First-principles data

The reaction Cl* + B2H6 → H* + B2H5Cl on Si(100)-2×1:Cl, with a single Cl on every dimer atom (1.18 nm² periodic slab model) was studied in r2SCAN+rVV10, where its dTS(B–Cl) of the bond formed in the reaction equals 2.08 Å, its dTS(H–Si) of the bond formed in the reaction equals 1.65 Å, its Cl–Si separation at the saddle point for the bond that breaks equals 2.44 Å, its B–H separation at the saddle point for the bond that breaks equals 1.37 Å, its lower bound on the imaginary frequency along the reaction coordinate at the transition state equals 311 cm-1 and its zero-point energy correction to the transition-state energy relative to the separated reactants equals -0.03 eV.